Task: estimate the GFN1-xTB (tight binding) result for SnSi₅C₆ (space group Cm) (+2.4% biaxial strain in the (001) plane).
Answer: reciprocal of the direction-averaged inverse hole effective mass 0.961 mₑ, total energy per atom referenced to zero strain 14.02 meV atom⁻¹ and average of the two in-plane principal stresses (tension taken as positive) 7.973 GPa

Task: estimate the SevenNet-l3i5 (machine-learned potential) result for wurtzite CdTe.
Answer: incompressibility 37 GPa
When CdTe (4-coordinated) is measured, the bulk modulus is 42 GPa.

Q: What does DFT-LDA give for LiAlS2 (space group P3m1)?
A: The lowest q = 0 optical phonon frequency ν_opt (minus sign if imaginary) is 78.24 cm^-1.

Task: estimate the DFT (PBEsol) result for ordered W₀.₅Mo₀.₅Al₅ (space group P312) (+1.12% shear strain between [11-20] and [1-100]).
Answer: DOS within ~0.4 eV of EF 0.183 states/eV per atom, total energy per atom referenced to zero strain 0.589 meV atom⁻¹ and τ 1.101 GPa